WMoS2Se2 [P3m1], Te substituting for S (next to 3 W), 1 in 8
functional: PBE+D3(BJ)
substitution energy: 1.4 eV

TaWSe₂Te₂ [P6̄m2], Nb_W, 1 in 4
functional: SevenNet-l3i5 (machine-learned potential)
remark: doubtful: it includes the strain energy of another functional's geometry
substitution energy: -0.7 eV

GaAlO₃ [R3c], Si_Al, 1 in 8
functional: PET-MAD-S 1.6 (machine-learned potential)
substitution energy: 2.1 eV

Ti₃Al₅ [Pmmm], Pb_Al (site 1 of 4), 1 in 20
functional: DFT (PBE)
remark: doubtful: it includes the strain energy of another functional's geometry
substitution energy: 1.5 eV

LiPd₂Sn [Fm3̄m], Zn_Li, 1 in 8
functional: r2SCAN+SOC
substitution energy: 0.4 eV

In2GaAlO6 [R3], Zn substituting for Al, 1 in 4
functional: DFT-LDA
remark: doubtful: it includes the strain energy of another functional's geometry
substitution energy: 6.1 eV

Ba₅Si₃ [P4/ncc], La_Ba (13-fold site), 1 in 20
functional: vdW-DF-cx
remark: doubtful: it includes the strain energy of another functional's geometry
substitution energy: 0.2 eV

C [Ia3̄], Al_C, 1 in 32
functional: vdW-DF-C09
remark: doubtful: it includes the strain energy of another functional's geometry
substitution energy: 5.2 eV

wurtzite MgTe, I_Te, under -0.5% of biaxial strain in the (0001) plane, 1 in 18
functional: DFT (PBE)
substitution energy: 1.5 eV

ordered Ge₁.₅Si₁.₅N₄ [R3], C_N (next to 3 Ge), 1 in 16
functional: MACE-MPA-0 (machine-learned potential)
substitution energy: 2.2 eV

ordered Zr₀.₅Hf₀.₅O₂ [P4̄m2], Ta_Hf, 1 in 4
functional: r2SCAN meta-GGA
remark: doubtful: it includes the strain energy of another functional's geometry
substitution energy: 3.8 eV

Sn₂CGe [R3m], In_Sn (3-fold site), 1 in 14
functional: PET-OMAD-S (machine-learned potential)
substitution energy: -0.1 eV

ordered W₀.₅Mo₀.₅S₁.₅Se₀.₅ [P3m1], Fe_Mo, 1 in 4
functional: PET-OMat-S+D3(BJ) (machine-learned potential)
substitution energy: 2.5 eV

ordered Hf₀.₂₅Zr₀.₇₅O₂ [Pmm2], Ti_Zr (site 2 of 2), 1 in 6
functional: RPBE
remark: doubtful: it includes the strain energy of another functional's geometry
substitution energy: 1.2 eV

Co₂NiSi₆ [P3̄m1], Li_Ni, 1 in 4
functional: DFT (PBE)
remark: doubtful: it includes the strain energy of another functional's geometry
substitution energy: 2.6 eV

ordered CdS₀.₅Se₀.₅ [P3m1], P_S, 1 in 9
functional: revPBE+D3(BJ)
remark: doubtful: it includes the strain energy of another functional's geometry
substitution energy: 2.6 eV